First-principles data

According to GGA-PBEsol, a Ta-for-Al substitution in cubic aluminum monophosphide (defect charge of +2) (remark: from a small supercell, whose images affect the defect strongly) has an on-site force constant of Ta (in any direction) of 18.9 eV/Å².